Relaxed structures from a DFT study of the aqueous cleavage of the Si-N bond of SiF-NH at a corner of the cage Si4(NH)6, whose other corners bear H (a cluster model of silicon nitride) by HF with H3O⁺; 3 further explicit waters, its parts already together

They can include metastable forms and fragments. Learned potentials proposed many of the starting structures.

An intermediate (2 F, 19 H, 6 N, 4 O and 4 Si atoms, charge +1, singlet), relaxed in B3LYP-D4 in a continuum of water:
35
pbc="F F F"
F 2.745 -1.406 -0.931
Si 1.528 -0.31 -0.543
N 0.178 1.156 -0.156
Si -1.497 1.176 -0.838
N -1.264 1.101 -2.536
Si -0.355 -0.219 -3.138
N -0.932 -1.656 -2.422
Si -1.14 -1.737 -0.687
N -2.079 -0.334 -0.24
N 0.428 -1.518 0.043
N 1.329 0.089 -2.366
F -0.873 2.195 2.863
O 2.533 0.625 0.387
O -1.927 0.042 2.678
O 1.737 1.093 3.133
O 0.349 -1.342 2.972
H 0.655 2.033 -0.404
H -2.252 2.355 -0.403
H -1.308 1.96 -3.089
H -0.148 -0.256 -4.587
H -0.685 -2.53 -2.894
H -1.755 -3.004 -0.277
H -3.087 -0.468 -0.374
H 0.914 -2.419 0.087
H 2.044 -0.461 -2.864
H 1.586 1.072 -2.546
H 0.129 1.184 0.871
H -2.09 -0.119 1.719
H 3.445 0.299 0.451
H 2.079 1.048 2.218
H -1.152 -0.554 2.887
H 0.921 1.626 3.066
H -1.365 1.285 2.787
H 0.912 -0.548 3.134
H 0.399 -1.461 1.997
